First-principles data

formula; symmetry; case; theory; remark; result; lab value
rock-salt CaS; Fm-3m; +1.5% biaxial strain in the (001) plane; DFT (LDA); doubtful; electron effective mass 0.40 m0; -
trigonal ordered Ga0.5Al0.5N; P3m1; +2.4% biaxial strain in the (0001) plane; PET-OMat-S (machine-learned potential); -; cell volume per atom 11.6 Å^3/atom; -
body-centered tetragonal indium metal; -; at 2 GPa; PET-OMAD-S (machine-learned potential); -; "G_VRH 6.42 GPa; E_Hill 18.50 GPa; C11 74.14 GPa; C12 32.83 GPa; C13 51.91 GPa; C33 53.41 GPa"; "In (I4/mmm) at ambient pressure: shear modulus 3.7 GPa, Young's modulus 10.5 GPa (298 K), C12 40 GPa (single crystal), C33 44.4 GPa (single crystal, 293 K); In (bct, I4/mmm) at ambient pressure: C11 45.35 GPa (single crystal, 300 K), C13 41.51 GPa (single crystal, 300 K)"
zinc-blende cadmium(II) selenide; F-43m; +1% biaxial strain in the (001) plane, other dimensions held; HSEsol; -; calculated bandgap energy 1.37 eV; unstrained CdSe (sphalerite, F-43m): band gap 1.7 eV (300 K, direct)